{"compound": "Rb2ThCl4IBr", "space_group": "Cm", "method": "r2SCAN", "remark": "without LO-TO splitting", "highest phonon wavenumber at q = 0 (without LO–TO splitting) [1/cm]": 290}
{"compound": "FeCo2PdN", "space_group": "P4/mmm", "system": "+2.25% shear strain between [110] and [001]", "method": "PBEsol", "remark": "without LO-TO splitting", "highest phonon wavenumber at q = 0 (without LO–TO splitting) [1/cm]": 618}